DFT results

## MFM capacitor at V = 0 (film: Pca21 Hf0.5Zr0.5O2 (111), both electrodes: Ru (0001)), 6 cation layers, ordered alloy, hcp Ru strained to match the film, abrupt interfaces, single domain, P referenced to cubic fluorite, 1/2 extra O per outermost cation at the top interface, P pointing toward that interface
r2SCAN+rVV10 results
remark: not checked against measurements
shift in the top-electrode electron injection barrier, referenced to the stoichiometric interface: 0.42 eV